a-SiO2 (4.1 OH/nm²), band of the O-H stretch of weakly hydrogen-bonded OH bonded to Si (one mode per cell) at the reacting site before the step O-H* + O-Ru(EtCp)* → (O)2Ru* + EtCpH (earlier: Ru(EtCp)(dmpd) binds at O-H and loses dmpd as Hdmpd; dmpd = 2,4-dimethylpentadienyl), cell area 1.5 nm² | r²SCAN+rVV10 (remark: such values missed their lab check in r2SCAN+rVV10; one small patch, and a learned potential made the glass) | vibrational frequency in the harmonic approximation: 3745 1/cm | ω_harm (D in place of H): 2725 1/cm